compound & symmetry & case & theory & result \\
\hline
orthorhombic intermetallic Nb$_{4}$Cr$_{4}$Sn & Imm2 & - & vdW-DF3-opt1 & electronic DOS in a window of about ±0.4 eV centered on the Fermi energy 0.912 states/eV per atom \\
CrIr & P-6m2 & Rh substituting for Ir, 1 in 18 & r2SCAN+rVV10 & electronic DOS in a window of about ±0.4 eV centered on the Fermi energy 0.888 states/eV per atom \\
tetragonal intermetallic NbAl & P4/nmm & - & DFT-r2SCAN & electronic DOS in a window of about ±0.4 eV centered on the Fermi energy 0.664 states/eV per atom; modulus of rigidity (Hill average) 58.08 GPa; Hill-averaged Young's modulus 152.0 GPa; C$_{11}$ 185.3 GPa; C$_{12}$ 105.3 GPa; C$_{13}$ 89.44 GPa \\
monoclinic zirconium nickel silicide (Zr$_{3}$NiSi$_{3}$) & C2/m & germanium at the silicon position (Ge$_\text{Si}$) (next to 1 Ni, 1 Si and 7 Zr), 16.7% Ge & LDA (VWN) & electronic DOS in a window of about ±0.4 eV centered on the Fermi energy 0.510 states/eV per atom \\
monoclinic intermetallic Pd$_{2}$AgCu$_{9}$Sn$_{4}$ & Pm & - & r2SCAN+D3(BJ)-ATM & electronic DOS in a window of about ±0.4 eV centered on the Fermi energy 0.281 states/eV per atom \\
trigonal Ti$_{3}$CAsN & P$\bar{3}$m1 & neutral vacant carbon site (Va$_\text{C}$), 48-atom cell & r2SCAN+SOC & electronic DOS in a window of about ±0.4 eV centered on the Fermi energy 0.412 states/eV per atom \\
tetragonal calcium ruthenium rhodium carbide (CaRuRhC$_{2}$) & I$\bar{4}$m2 & - & DFT (LDA) & electronic DOS in a window of about ±0.4 eV centered on the Fermi energy 0.351 states/eV per atom \\
cubic intermetallic VCo$_{3}$ & Pm$\bar{3}$m & - & HSE12 & electronic DOS in a window of about ±0.4 eV centered on the Fermi energy 0.303 states/eV per atom \\